{"formula": "ZrTi2MoN4", "sg": "R3m", "case": "at 4.5 GPa", "xc": "SCAN", "density of states N(E) averaged over approximately E_F ± 0.2 eV [states/eV per atom]": 0.434}
{"formula": "ordered Hf0.5Zr0.5C", "sg": "No. 166", "case": "(11-20)-plane biaxial strain: +2.4%, cell clamped out of plane", "xc": "DFT-PBEsol", "density of states N(E) averaged over approximately E_F ± 0.2 eV [states/eV per atom]": 0.153, "average band velocity magnitude at E_F [10⁵ m/s]": 5.908, "elastic strain energy [meV atom⁻¹]": 25.56, "⟨σ_∥⟩ (tension positive) [GPa]": 13.09}
{"formula": "ordered InP0.5Sb0.5", "sg": "No. 160", "case": "cell parameters taken from In2PAs", "xc": "DFT-PBEsol", "density of states N(E) averaged over approximately E_F ± 0.2 eV [states/eV per atom]": 0.038}
{"formula": "Zr2NbV2Re", "sg": "C2/m", "case": "+1.5% biaxial strain in the (010) plane", "xc": "DFT-PBEsol", "density of states N(E) averaged over approximately E_F ± 0.2 eV [states/eV per atom]": 1.149, "elastic strain energy [meV atom⁻¹]": 5.414, "⟨σ_∥⟩ (tension positive) [GPa]": 3.380}
{"formula": "Ni3Co3Fe2", "sg": "No. 115", "case": "(001) plane strained biaxially by +2.25%", "xc": "DFT-PBEsol", "density of states N(E) averaged over approximately E_F ± 0.2 eV [states/eV per atom]": 0.746, "spin polarisation in the vicinity of the Fermi level [%]": -49.49, "highest spin moment of any atom [μB]": 2.714, "elastic strain energy [meV atom⁻¹]": 7.895, "⟨σ_∥⟩ (tension positive) [GPa]": 5.168}
{"formula": "V3Cr3C4", "sg": "No. 164", "case": "under 5 GPa pressure", "xc": "DFT-PBE", "density of states N(E) averaged over approximately E_F ± 0.2 eV [states/eV per atom]": 0.734}
{"formula": "Ir2PtPdSi4", "sg": "Pm", "case": "-1.2% biaxial strain in the (001) plane", "xc": "DFT-PBEsol", "density of states N(E) averaged over approximately E_F ± 0.2 eV [states/eV per atom]": 0.146, "elastic strain energy [meV atom⁻¹]": 4.901, "⟨σ_∥⟩ (tension positive) [GPa]": -4.588}
{"formula": "CoPd", "sg": "Pm-3m", "xc": "DFT-PBEsol", "density of states N(E) averaged over approximately E_F ± 0.2 eV [states/eV per atom]": 1.628, "average band velocity magnitude at E_F [10⁵ m/s]": 2.377, "spin polarisation in the vicinity of the Fermi level [%]": -88.01, "highest spin moment of any atom [μB]": 2.024, "expt.": "CoPd (phase not stated): ordered moment 2 μB (for Co, neutron diffraction)"}
{"formula": "Ni3Cu3WTi", "sg": "No. 25", "xc": "DFT (LDA)", "density of states N(E) averaged over approximately E_F ± 0.2 eV [states/eV per atom]": 0.861}
{"formula": "NbTiSrBaO6", "sg": "No. 216", "xc": "DFT-r2SCAN", "density of states N(E) averaged over approximately E_F ± 0.2 eV [states/eV per atom]": 0.211}
{"formula": "NiPd2IrGe2", "sg": "No. 115", "xc": "DFT (LDA)", "density of states N(E) averaged over approximately E_F ± 0.2 eV [states/eV per atom]": 0.392}
{"formula": "Ag2La", "sg": "No. 191", "xc": "DFT (LDA)", "density of states N(E) averaged over approximately E_F ± 0.2 eV [states/eV per atom]": 0.899, "average band velocity magnitude at E_F [10⁵ m/s]": 4.135}
{"formula": "Al2CuAg2", "sg": "No. 71", "case": "(001) plane strained biaxially by -1%", "xc": "DFT-r2SCAN", "density of states N(E) averaged over approximately E_F ± 0.2 eV [states/eV per atom]": 0.283}
{"formula": "Ti4TaC5", "sg": "No. 166", "case": "(0001)-plane biaxial strain: +1.5%, cell clamped out of plane", "xc": "DFT-PBEsol", "density of states N(E) averaged over approximately E_F ± 0.2 eV [states/eV per atom]": 0.220, "elastic strain energy [meV atom⁻¹]": 9.356, "⟨σ_∥⟩ (tension positive) [GPa]": 9.699}
{"formula": "LaTiSi2", "sg": "Pmn21", "case": "-0.5% biaxial strain in the (001) plane", "xc": "DFT-PBE", "density of states N(E) averaged over approximately E_F ± 0.2 eV [states/eV per atom]": 0.694, "elastic strain energy [meV atom⁻¹]": 0.761, "⟨σ_∥⟩ (tension positive) [GPa]": -1.126}
{"formula": "TmP", "sg": "Fm-3m", "xc": "DFT-PBEsol", "remark": "not the ground state", "density of states N(E) averaged over approximately E_F ± 0.2 eV [states/eV per atom]": 4.438, "average band velocity magnitude at E_F [10⁵ m/s]": 0.800, "spin polarisation in the vicinity of the Fermi level [%]": -89.21, "highest spin moment of any atom [μB]": 1.543}
{"formula": "tetragonal WSi2", "case": "(001) plane strained biaxially by +2%", "xc": "revTPSS", "density of states N(E) averaged over approximately E_F ± 0.2 eV [states/eV per atom]": 0.087}
{"formula": "Ru2MoHfN2", "sg": "No. 99", "xc": "DFT-r2SCAN", "density of states N(E) averaged over approximately E_F ± 0.2 eV [states/eV per atom]": 0.727}
{"formula": "HfScB2", "sg": "Pmc21", "xc": "DFT-PBEsol", "density of states N(E) averaged over approximately E_F ± 0.2 eV [states/eV per atom]": 0.661}
{"formula": "AgLaSb2", "sg": "No. 129", "case": "(100) plane strained biaxially by -2.4%", "xc": "DFT-PBEsol", "remark": "doubtful", "density of states N(E) averaged over approximately E_F ± 0.2 eV [states/eV per atom]": 0.301, "elastic strain energy [meV atom⁻¹]": 11.46}
{"formula": "VMoSe3Te", "sg": "P3m1", "case": "on the lattice of WMoSe3Te", "xc": "rev-vdW-DF2", "density of states N(E) averaged over approximately E_F ± 0.2 eV [states/eV per atom]": 0.343, "spin polarisation in the vicinity of the Fermi level [%]": -38.97, "highest spin moment of any atom [μB]": 0.873}
{"formula": "CuNaB2Te4", "sg": "No. 97", "xc": "DFT-PBEsol", "remark": "doubtful", "density of states N(E) averaged over approximately E_F ± 0.2 eV [states/eV per atom]": 0.126}
{"formula": "Sn2Li2C3", "sg": "No. 160", "case": "(0001) plane strained biaxially by +1.6%", "xc": "DFT-r2SCAN", "density of states N(E) averaged over approximately E_F ± 0.2 eV [states/eV per atom]": 0.334}
{"formula": "Sn2CuAg5", "sg": "No. 25", "case": "-3% [100] uniaxial strain", "xc": "DFT-PBEsol", "density of states N(E) averaged over approximately E_F ± 0.2 eV [states/eV per atom]": 0.291, "axial stress under uniaxial loading (tensile positive) [GPa]": -2.356}